Q: What does HSE06 give for C_i-As_Si in silicon (charge 0, spin 1/2, about Cs symmetry, nucleus: Si with 1 C at 1.86 Å and 3 Si at 2.32 to 2.43 Å, 1.86 Å from the atom with the most spin) (remark: sensitive to the k-mesh; the isotropic part lacks core polarization)?
A: The isotropic ²⁹Si hyperfine coupling a is 34.7 MHz and the axial ²⁹Si hyperfine coupling b (A∥ = a + 2b) is -0.56 MHz.